[RPBE] interstitial C solute atom at the Σ27 asymmetric grain boundary of bcc Mo, (1 -4 1)/(-11 -4 5), 35.4°, site ranked 1 of 67 by stability with a machine-learned interatomic potential (1 = most stable), 0.79 solute atoms/nm² (remark: not checked against measurements; the solute changed the boundary's structure): segregation energy from its most stable site in bulk Mo (negative if bound) = -2.27 eV